amorphous HfO<sub>2</sub> film surface with an areal OH density of 6.7/nm², B2H6 adsorbed, lateral cell area 1.19 nm², under 10 Pa of gas by transition-state theory on rev-vdW-DF2//r2SCAN+rVV10 (remark: not checked against measurements; one patch of a glass that a learned potential made) → log₁₀ of the equilibrium fractional surface coverage of the undissociated molecule at 250 °C, reactions excluded -7.0